Simulation summary

Formula	Space group	System	Theory	Remark	Result
Ca₆N₃H₂Br	P-3m1, No. 164	-	DFT (r2SCAN)	-	density 2.90 g/cm3; energy above the lowest-energy combination of other phases 6 meV atom⁻¹; cohesive energy 3.91 eV/atom
O3-NaScO₂	-	-	DFT (r2SCAN)	-	density 3.58 g/cm3; cohesive energy 5.81 eV/atom
Ti₈N₅	R-3m, No. 166	-	DFT (r2SCAN)	-	G 99 GPa; E-modulus 258 GPa
Cu₆CrO₈	Fm-3m, No. 225	-	r2SCAN+U+rVV10	-	highest magnetic moment on any atom 2.09 Bohr magnetons; spontaneous magnetization 0.00 T; lowest energy among non-FM spin configurations, referenced to FM -35 meV per magnetic atom
orthorhombic MnNiGe	-	-	DFT (r2SCAN)	the magnetic order is undecided	net magnetic moment μ 1.1 μB per atom
VPt₄ (121) surface	I4/m, No. 87	-	DFT (r2SCAN)	-	surface formation energy 1.7 J m-2
CdMnS₂	P3m1, No. 156	-	hybrid DFT (HSE06)	-	calculated direct gap Eg^dir 2.85 eV
Na₂MgH₄	I4/mmm, No. 139	-	hybrid DFT (HSE06)	-	calculated band gap Eg 4.6 eV
Mn6Fe7	I4/mmm	-	DFT (r2SCAN)	-	formation energy 0.0 eV/atom
Ga2SiSe	I-42d	gap: HSE06, wavelength: 2000, thickness: 500	r2SCAN+rVV10 with independent particles and HSE06's gap, at long wavelengths	-	static refractive index in the independent-particle approximation 3.22; long-wavelength birefringence in the independent-particle approximation 0.054
Mg₃Se₂S (13-3) surface	Cc, No. 9	-	r2SCAN+rVV10	-	surface formation energy 0.7 J m-2
Li2FeW2O8	P-1	-	r2SCAN+U	-	G 56 GPa; E-modulus 143 GPa
C₂H₆Te₂	C2/c, No. 15	-	r2SCAN+D4	-	calculated band gap Eg 1.6 eV
SrP	P-62m	-	r2SCAN+rVV10	-	net magnetic moment μ 0.0 μB per atom
Na₂PtSe₂	Cmc2₁, No. 36	-	AMSET (on r2SCAN's bands)	-	electron mobility in the cell 23.5 cm²/(V s); hole mobility μp in the solar cell 6.0 cm²/(V s)
MnCoAl₅	Cmcm, No. 63	-	DFT (r2SCAN)	-	atomic volume 14 Å³/atom